DFT results

| Compound | Space group | System | Method | Remark | Result |
|---|---|---|---|---|---|
| am-Ga$_{2}$O$_{3}$ | - | Ga atom (bonded to 5 O; 2.89 Å from the defect) at an O vacancy holding two H (charge +2; as one H on metal and a hydroxyl; the missing O was bonded to 3 Ga; nearest metals Ga at 1.8 Å, Ga at 1.8 Å, Ga at 2.6 Å, Ga at 3.1 Å and Ga at 3.5 Å) | LAK on r²SCAN geometries | such values missed their lab check; a learned potential made the glass | C_Q (e²qQ/h) of ⁷¹Ga 17.9 MHz |
| β-Ga2O3 (C2/m) with Ti on 4.17% of the Ga sites (1.6×10²¹ cm⁻³) | - | periodic array of neutral dopants, site beside 6 O, at the undoped r2SCAN lattice, site symmetry m, no spin-orbit coupling | TASK on r²SCAN geometries | not checked against measurements | computed mean energy of the majority-spin Ti d level in the gap (above the valence band edge) 3.94 eV; computed bottom of the majority-spin Ti d level in the gap (above the valence band edge) 3.92 eV; computed top of the majority-spin Ti d level in the gap (above the valence band edge) 3.96 eV; filling of the majority-spin Ti d level in the gap 100 %; share on Ti of the majority-spin Ti d level in the gap 89 % |
| hydroxylated (101) surface of α-cristobalite SiO$_{2}$, 4.9 OH nm⁻², all single silanols | - | reaction O-H* + W(NtBu)2(NMe2)2 → O-W(NtBu)2(NMe2)* + HNMe2 (first ligand exchange), A = 1.63 nm² per surface cell | r²SCAN+rVV10 | - | d(H–N) at the TS (bond formed) 1.35 Å; d(W–O) at the TS (bond formed) 3.53 Å; transition-state interatomic distance of the O–H bond broken in the reaction 1.14 Å; transition-state interatomic distance of the W–N bond broken in the reaction 2.05 Å; lower bound on ν‡ (imaginary mode, absolute value) 127 cm^-1 |
| 4H-SiC | P6$_{3}$mc, no. 186 | C-O pair (C$_{i}$–O$_{i}$), 4H polytype, charge -1, spin 1/2, about Cs symmetry, nucleus: Si with 4 C at 1.82 to 1.93 Å and 1 O at 1.93 Å, 1.82 Å from the atom with the most spin | DD-PBE0 on HSE06 geometries | the isotropic part lacks core polarization | ²⁹Si a$_{iso}$ 29.2 MHz; anisotropic ²⁹Si hyperfine constant b (A∥ = a + 2b) 0.57 MHz |
| amorphous InGaZnO4 | - | In atom (bonded to 5 O; to 6 O without the defect; 2.54 Å from the defect) at an O vacancy holding one H (charge +1; as H on metal; the missing O was bonded to 3 In and 1 Zn; nearest metals Zn at 1.8 Å, In at 2.2 Å, In at 2.3 Å, In at 2.5 Å and Zn at 3.0 Å) | DFT-r2SCAN | such values missed their lab check, which had only other elements; a learned potential made the glass | C_Q (e²qQ/h) of ¹¹⁵In 191 MHz; quadrupole asymmetry parameter η 0.29 |
| scission of chemisorbed RuCl(CO) into adsorbed Ru(CO) and adsorbed Cl on CsCl-type RuSi(110) with Ru/Si termination | - | - | r²SCAN+rVV10//rev-vdW-DF2 | this method puts whole depositions too far uphill | ΔE$_{rxn}$ (species adsorbed separately) 0.90 eV |
| the gas-phase reaction Si(iPr)(OMe)3 → Si(OMe)3 + iPr | - | - | a collision-limit estimate on ωB97M-V//PBE0-D3(BJ) | not checked against measurements | upper bound on log10(k∞/s⁻¹) at 200 °C -21.9; upper bound on log10(k∞/s⁻¹) at 300 °C -14.5; upper bound on log10(k∞/s⁻¹) at 400 °C -9.4 |
| rock-salt-structured MgO with Mg-site Be substitution (1 in 16 f.u.) | - | R3m phase, no external stress | r²SCAN+rVV10 | not checked against measurements | average distance from Mg to its bonded neighbors 2.087 Å; d$_{min}$ of Mg bonds 2.029 Å; effective CN of Mg atoms 5.9; maximum displacement d$_{max}$ of Mg from its ideal site 0.09 Å; average distance from Be to its bonded neighbors 1.671 Å; d$_{min}$ of Be bonds 1.670 Å |